Simulation summary

We ran DFT (r2SCAN) on a neutral vacancy on the Sr sublattice in SnHfSr2O6 [C2/m, No. 12] (supercell size: 30 atoms) and found that its mean outward shift of the defect site's first shell of neighbours is 0.236 Å and its largest shift of a host atom is 0.260 Å.
When a neutral P-on-Mo antisite in NiMoP2 [P63/mmc] (32-atom cell) is calculated with DFT (PBE), the mean outward shift of the defect site's first shell of neighbours is -0.042 Å and the largest shift of a host atom is 0.097 Å.
When neutral Hf on the Zr site (site 2 of 2) in Zr3HfO8 [P-42m, No. 111] (supercell size: 24 atoms) is calculated with DFT (PBEsol), the mean outward shift of the defect site's first shell of neighbours is -0.007 Å and the largest shift of a host atom is 0.010 Å.
When neutral Sb on the As site in GaInAsSb [Pmm2, No. 25] (supercell size: 32 atoms) is calculated with DFT (PBEsol), the mean outward shift of the defect site's first shell of neighbours is 0.141 Å and the largest shift of a host atom is 0.144 Å.
When a neutral vacancy on the N sublattice (site 1 of 4) in α-germanium(IV) nitride (supercell size: 28 atoms) is calculated with DFT-LDA, the mean outward shift of the defect site's first shell of neighbours is -0.098 Å and the largest shift of a host atom is 0.225 Å.
We ran DFT (r2SCAN) on a neutral O vacancy (next to 6 Mg) in MgZnO2 [R-3m] (32-atom cell) and found that its mean outward shift of the defect site's first shell of neighbours is 0.016 Å and its largest shift of a host atom is 0.017 Å.
When a neutral vacancy on the Hf sublattice (site 1 of 3) in ZrHf3O8 [P1, No. 1] (supercell size: 24 atoms) is calculated with DFT (PBE), the mean outward shift of the defect site's first shell of neighbours is 0.262 Å and the largest shift of a host atom is 0.840 Å.
When a neutral Fe vacancy (site 1 of 2) in Fe2Pt3Ni3 [Pmm2] (32-atom cell) is calculated with DFT (PBEsol), the mean outward shift of the defect site's first shell of neighbours is -0.003 Å and the largest shift of a host atom is 0.026 Å.
When neutral S on the In site (next to 1 In and 3 S) in In2SeS [P-6m2, No. 187] (biaxial ε_∥ = +0.8% on (0001), 32 atoms/cell) is calculated with PBE+D3(BJ), the mean outward shift of the defect site's first shell of neighbours is 0.029 Å and the largest shift of a host atom is 0.635 Å.
When a neutral vacancy on the Ga sublattice (site 1 of 2) in AlGa2In3P6 [P3m1, No. 156] (supercell size: 36 atoms) is calculated with DFT (PBE), the mean outward shift of the defect site's first shell of neighbours is -0.001 Å and the largest shift of a host atom is 0.165 Å.
We ran DFT (r2SCAN) on a neutral N vacancy in TiNbN2 [I41/amd] (32-atom cell) and found that its mean outward shift of the defect site's first shell of neighbours is -0.034 Å and its largest shift of a host atom is 0.071 Å.
When a neutral vacancy on the N sublattice (site 1 of 2) in Ta6CN2 [P312, No. 149] (supercell size: 27 atoms) is calculated with DFT (r2SCAN), the mean outward shift of the defect site's first shell of neighbours is 0.009 Å and the largest shift of a host atom is 0.029 Å.
We ran DFT (PBEsol) on a neutral vacancy on the Zn sublattice (site 1 of 2) in Zn2MgTe3 [P3m1, No. 156] (supercell size: 24 atoms) and found that its mean outward shift of the defect site's first shell of neighbours is -0.138 Å and its largest shift of a host atom is 0.352 Å.
We ran rev-vdW-DF2 on a neutral vacancy on the W sublattice in MoWSe2Te2 [P3m1, No. 156] (supercell size: 24 atoms) and found that its mean outward shift of the defect site's first shell of neighbours is 0.001 Å and its largest shift of a host atom is 0.365 Å.
When a neutral vacancy on the Al sublattice in Al4CuRu [P4/mmm, No. 123] (supercell size: 24 atoms) is calculated with DFT (r2SCAN), the mean outward shift of the defect site's first shell of neighbours is -0.065 Å and the largest shift of a host atom is 0.348 Å.
We ran DFT (PBEsol) on a neutral vacancy on the Ga sublattice (site 1 of 2) in GaAlN2 [P3m1, No. 156] (supercell size: 32 atoms) and found that its mean outward shift of the defect site's first shell of neighbours is 0.183 Å and its largest shift of a host atom is 0.237 Å.
When neutral Nb on the Hf site in NbZrHfN3 [Imm2, No. 44] (supercell size: 30 atoms) is calculated with DFT (r2SCAN), the mean outward shift of the defect site's first shell of neighbours is 0.079 Å and the largest shift of a host atom is 0.197 Å.
We ran DFT (PBEsol) on a neutral P vacancy (site 5 of 7) in InAl6P7 [Cm] (42-atom cell) and found that its mean outward shift of the defect site's first shell of neighbours is -0.218 Å and its largest shift of a host atom is 0.412 Å.
When a neutral vacancy on the Zr sublattice in RuZrO4 [Cmmm, No. 65] (supercell size: 24 atoms) is calculated with DFT (PBE), the mean outward shift of the defect site's first shell of neighbours is 0.203 Å and the largest shift of a host atom is 0.273 Å.
When a neutral Ga-on-Sr antisite in SrLaGaO4 [Imm2] (under -1.5% of biaxial strain in the (100) plane, 35-atom cell) is calculated with DFT (PBEsol), the mean outward shift of the defect site's first shell of neighbours is 0.002 Å and the largest shift of a host atom is 0.338 Å.
When a neutral Y vacancy in YGa3 [P63/mmc] (24-atom cell) is calculated with DFT (PBEsol), the mean outward shift of the defect site's first shell of neighbours is -0.166 Å and the largest shift of a host atom is 0.277 Å.
When a neutral vacancy on the W sublattice in hexagonal tungsten silicide (supercell size: 27 atoms) is calculated with DFT (r2SCAN), the mean outward shift of the defect site's first shell of neighbours is -0.056 Å and the largest shift of a host atom is 0.119 Å.
When a neutral vacancy on the Al sublattice in Al2Ga5Sb7 [Imm2, No. 44] (supercell size: 28 atoms) is calculated with DFT (r2SCAN), the mean outward shift of the defect site's first shell of neighbours is -0.272 Å and the largest shift of a host atom is 0.381 Å.
When a neutral vacancy on the Li sublattice in NbMnLiO4 [P4322, No. 95] (supercell size: 28 atoms) is calculated with DFT (PBE), the mean outward shift of the defect site's first shell of neighbours is 0.133 Å and the largest shift of a host atom is 0.228 Å.